the reaction Co(Me-amd)2* → Co(Me-amd)* + Me-amd* on Co/Si-terminated CoSi(100) precovered with 14.1 Si per nm² (1.56 nm² cell, Me-amd: N,N'-dimethylacetamidinate) was studied in optB88-vdW//rev-vdW-DF2 (remark: the same calculation in rev-vdW-DF2 missed its lab check on clean surfaces' barriers; the barrier may be far too high, as the path may not begin at the reactant's lowest pose; the surface itself rearranges; the saddle is mainly another motion than the bond's breaking; DFT didn't follow the whole path), where its ETS relative to the gas-phase reactant equals -2.93 eV.
Within rev-vdW-DF2, the reaction Ru(cod)(CO)3* → Ru(CO)3* + cod* on Ru(0001) precovered with 1.3 cod per nm² (1.59 nm² cell, cod: 1,5-cyclooctadiene) (remark: this method missed its lab check on clean surfaces' barriers; only an estimate, as no saddle converged) is found to have an ETS relative to the gas-phase reactant of -1.26 eV and a transition-state destabilization relative to the clean surface, both energies referenced to the gas (positive = less stable) of 0.65 eV.